Calculated properties

compound, symmetry, system, method, remark, result
Y2CoNiB2N2, "P-4m2, no. 115", "cadmium on the cobalt site (CdCo), 1 in 4", GGA-PBEsol, -, mean density of states in a window of roughly ±0.4 eV centred on E_F 0.365 states/eV per atom
SrMgZnCuSi2, C2/m, -, PET-OMat-S (machine-learned potential), -, polycrystalline transverse sound velocity 2.824 km/s; θ_D from elastic constants 348.8 K
CuH3NCl, "I2_13, no. 199", -, SCAN+rVV10, -, calculated largest spacing between adjacent energy levels near the Fermi level 2.432 eV; calculated energy separation between the highest filled and lowest empty states 2.432 eV
chloromagnesite (magnesium chloride), -, "2D form, 4 layers", rSCAN, -, effective mass of electrons 0.37 m0
GdInS2, "R-3m, no. 166", -, GGA-PBEsol, -, highest spin magnetic moment among all atomic sites 6.771 Bohr magnetons
PdRh2S4, I41/amd, -, r²SCAN, -, mean density of states in a window of roughly ±0.4 eV centred on E_F 0.583 states/eV per atom
CaCuSb, "P6_3/mmc, no. 194", -, optB88-vdW, "doubtful: the average over energy may be far from the value at the Fermi level itself, and can even change the other way", mean density of states in a window of roughly ±0.4 eV centred on E_F 0.131 states/eV per atom
Zr2Zn3, "P4/mbm, no. 127", "neutral zinc-site vacancy (VZn) (9-fold site), 30-atom cell", r²SCAN, -, average outward relaxation of the first-neighbor shell around the defect -0.029 Å; largest displacement of a host atom 0.230 Å
MgAl2GeN4, "I-42m, no. 121", "neutral aluminum-site vacancy (VAl), 40-atom cell", MGGAC, -, net spin magnetic moment per cell 2.994 Bohr magnetons; highest spin magnetic moment among all atomic sites 0.481 Bohr magnetons
Sr2Au2Al, "Fdd2, no. 43", "(100)-oriented surface, 8.1 Å film", HSE, -, calculated E_g 0.0 eV
IrCu3, "R-3m, no. 166", "(11-20)-oriented surface, 3.9 Å film", GGA-PBEsol, doubtful, mean density of states in a window of roughly ±0.2 eV centred on E_F 0.847 states/eV per atom
CrRh2Se4, "P-1, no. 2", -, PBEsol+DMFT, -, maximum dynamically screened moment of a d shell in the paramagnetic state 3.717 Bohr magnetons; largest instantaneous d-shell magnetic moment 3.890 Bohr magnetons
Be3CdS4, "P-43m, no. 215", -, GGA-PBEsol, -, calculated E_g 3.1 eV
Zr4CuGa, "I422, no. 97", -, r²SCAN, -, mean density of states in a window of roughly ±0.4 eV centred on E_F 0.968 states/eV per atom
Cu2CdSiS3Te, Cm, "As substituting for S (site 1 of 2), 1 in 12", HSE, -, substitution energy E_sub 1.9 eV
CsKMg2Sb2, "P4mm, no. 99", "neutral antimony-site vacancy (VSb) (site 2 of 2), 24-atom cell", r²SCAN, -, average outward relaxation of the first-neighbor shell around the defect -0.065 Å; largest displacement of a host atom 0.149 Å
Ca5Zn4Ga, P4/mmm, "(110) surface, 10.2 Å film", r2SCAN+SOC, -, workfunction 3.1 eV
ordered Mg0.5Hg0.5S, "Pna2_1, no. 33", "(100)-oriented surface, 10.6 Å film", SevenNet-0 (machine-learned potential), -, surface energy 0.3 J/m2
Ni3Au, "I4/mmm, no. 139", -, r²SCAN, -, mean density of states in a window of roughly ±0.4 eV centred on E_F 1.189 states/eV per atom; spin polarization P close to the Fermi level -74.02 %; highest spin magnetic moment among all atomic sites 0.682 Bohr magnetons
Nb2CN, "P-6m2, no. 187", "neutral carbon-site vacancy (VC) (site 2 of 2), 48-atom cell, from the pure elements", GGA-PBEsol, -, E_f 0.7 eV
Pt3Ni4, "R3m, no. 160", "(11-20)-oriented surface, 4.0 Å film", r²SCAN, -, mean nearest-neighbour distance 2.451 Å; distance between the top and bottom atomic planes of the slab 2.613 Å; minimum interatomic distance 2.210 Å
KCl2, C2/m, -, GGA-PBEsol, -, calculated E_g 2.7 eV
Y2CrFe3Co2C2, "Fmmm, no. 69", -, PET-OMat-S (machine-learned potential), -, G_VRH 77.85 GPa; VRH Young's modulus 199.2 GPa; highest zone-center phonon frequency of the computed cell 573.1 cm-1; energy relative to the composition-weighted average of YFe2CoC and YCr2CoC in their P4/mmm forms 2.881 meV/atom; ν_VRH 0.279; longitudinal sound velocity v_l (polycrystalline) 5.928 km/s
Na3Ca2BiO6, "Fddd, no. 70", "neutral calcium interstitial (Ca_i), 24-atom cell, from the pure elements", PBEsol+D3(BJ), doubtful: it includes the strain energy of another functional's geometry, E_f -2.9 eV